* triclinic In2CdZn3P2N8 [#1]: HSE (remark: without LO-TO splitting) ω_max(Γ) 940 cm-1
* trigonal ordered Si0.125Ge0.875 [#156]: GGA-PBEsol (remark: without LO-TO splitting) ω_max(Γ) 388 cm-1
* cubic K3SeO4H [#215]: GGA-PBEsol (remark: without LO-TO splitting) ω_max(Γ) 825 cm-1
* hexagonal GaV4AgC2 [#187]: GGA-PBEsol (remark: without LO-TO splitting) ω_max(Γ) 731 cm-1
* ScGaAl3As5 [Imm2]: SevenNet-0 (machine-learned potential) (remark: without LO-TO splitting) ω_max(Γ) 338 cm-1
* Y4ZnAl3 [P4/mmm]: PET-OMat-S (machine-learned potential) (remark: without LO-TO splitting) ω_max(Γ) 269 cm-1
* tetragonal CdLiRbSe2 [#119]: GGA-PBEsol (remark: without LO-TO splitting) ω_max(Γ) 310 cm-1
* triclinic Al2Ag2Se2TeS [#1], 4 GPa: r²SCAN (remark: without LO-TO splitting) ω_max(Γ) 446 cm-1
* monoclinic NbBaP2O8 [#12], +2.25% axial strain along [100] at fixed cross-section: GGA-PBEsol (remark: without LO-TO splitting) ω_max(Γ) 1153 cm-1
* tetragonal AlB2N3 [#119], (001) plane strained biaxially by -0.5%: r²SCAN (remark: without LO-TO splitting) ω_max(Γ) 1136 cm-1
* orthorhombic AlGa3P2N2 [#35]: GGA-PBEsol (remark: without LO-TO splitting) ω_max(Γ) 550 cm-1
* tetragonal Rh2TiGe2 [#139], (001) plane strained biaxially by +3%: r²SCAN (remark: without LO-TO splitting) ω_max(Γ) 332 cm-1
* cubic AlAgPdHf [#216]: DFT-LDA (remark: without LO-TO splitting) ω_max(Γ) 239 cm-1
* Mg4PtCuGe2 [P-6m2]: GGA-PBEsol (remark: without LO-TO splitting) ω_max(Γ) 317 cm-1
* tetragonal ZrAsP [#129]: PET-OMat-S (machine-learned potential) (remark: without LO-TO splitting) ω_max(Γ) 313 cm-1
* orthorhombic ordered Hf0.5Zr0.5O2 [#31]: GGA-PBEsol (remark: without LO-TO splitting) ω_max(Γ) 684 cm-1